With DFT (r2SCAN), we obtain for the (101) surface of Zr2Pt2GaBi (space group I-42d) (ending in half a plane of Pt over ZrBi) a surface energy of 1.61 J/m2.
With r2SCAN+rVV10 with HSE06 band edges, we obtain for a Zr substitutional on Sc (Zr(Sc)) in Sc2TeS2 (space group Immm, #71) (remark: further charges may be stable) a zero phonon line (hole capture at charge 0) of 1.23 eV, a relaxation energy (hole capture at charge 0) of 0.20 eV, a mean phonon energy (hole capture at charge 0) of 29 meV, a lower bound on the Huang Rhys factor (hole capture at charge 0) of 6.8, a classical barrier to nonradiative capture (hole capture at charge 0) of 1.34 eV and an emission peak if radiative (hole capture at charge 0) of 1.03 eV.
With r2SCAN with HSE06 band edges, we obtain for the Sb self-interstitial (Sb(i)) in WSb2O6 (space group P-1, #2) (remark: further charges may be stable) a transition level above valence band (+5/+3) of 0.84 eV and a transition level below conduction band (+5/+3) of 1.61 eV.
Calculations on a Mg substitutional on In (Mg(In)) in InAlSb2 (space group R3m, #160) (in the growth limit that most favours this defect) with r2SCAN+rVV10 with HSE06 band edges yield a formation energy with Fermi level at valence band top (charge 0) of 0.70 eV and a formation energy with Fermi level at valence band top (charge -1) of 0.73 eV.
With r2SCAN+rVV10 with HSE06 band edges, we obtain for Ga vacancy in GaSe (space group P-6m2) (site 2g at 0 0 0.08) (remark: further charges may be stable) an emission width at 300 K (hole capture at charge -2) of 0.31 eV.
With r2SCAN+rVV10, we obtain for metatelluric acid (space group P2_1/c, #14) an exfoliation energy of 27.7 meV/Å², an exfoliation energy of 50 meV/atom, a layer ionisation energy of 7.91 eV and a layer electron affinity of 4.86 eV.
Calculations on TiTeSe (space group C2/m) with r2SCAN+rVV10 yield a layer thickness between outermost nuclei of 3.49 Å, a layer strain when freed of -0.2 %, a layer spacing in the crystal of 6.43 Å and a shortest contact between layers of 3.78 Å.
Calculations on an In–B defect pair (In(Ge)–B(Ge)) in diamond-cubic germanium with hybrid DFT (HSE06) yield a net spin moment (charge -2) of 0 μB.
With DFT (r2SCAN), we obtain for the (111) surface of Sr2Pt2Ge (space group Fdd2) (ending in half a plane of SrPt over Sr) a mean surface energy of 0.85 J/m² and a mean tensile surface stress averaged over directions of 1.3 N/m.
Calculations on the (0001) surface plane of Co2AuGe4 (space group R-3m, #166) (terminated by Ge over Co) with DFT (r2SCAN) yield a surface energy of 1.15 J/m2.
Calculations on a Mg vacancy defect (Vac(Mg)) in Na4MgTeO6 (space group C2, #5) with r2SCAN with HSE06 band edges yield a transition level above valence band (-1/-2) of 2.64 eV and a transition level below conduction band (-1/-2) of 1.97 eV.
Calculations on a random alloy of Y2.5Zr2.5Si3 (space group P6_3/mcm, #193) with DFT (r2SCAN) yield a mixing energy of 82.1 meV/atom, an interaction parameter of 0.525 eV per shared site, a density of 5.11 g/cm³ and a volume above Vegard's law of -0.9 %.
Calculations on a N substitutional on O (N(O)) in baghdadite (Ca3ZrSi2O9) (at (0.38, 0.61, 0.73) on a 4e lattice site) with r2SCAN with HSE06 band edges yield an emission width at 300 K (electron capture at charge 0) of 0.81 eV.
Calculations on the (010) surface plane of βII-dilithium manganese silicate (terminated by Li2O2 over MnSiO) with r2SCAN+U yield a moment within spheres of topmost atoms (Mn) of 4.04 μB.
With r2SCAN+U, we obtain for cobalt zirconium hexafluoride (space group R-3m, #166) a calculated band gap of 3.95 eV.
With DD-RSH-CAM, we obtain for an Al substitutional on Be (Al(Be)) in ZnBeTe2 (space group Pmn2_1, #31) a transition level above valence band (+1/-1) of 2.42 eV and a transition level below conduction band (+1/-1) of 0.46 eV.